First-principles data

compound, space group, theory, remark, ΔE_f [eV/atom]
MnIrPt6, I4/mmm, r2SCAN meta-GGA, doubtful: it includes the strain energy of another functional's geometry, -0.2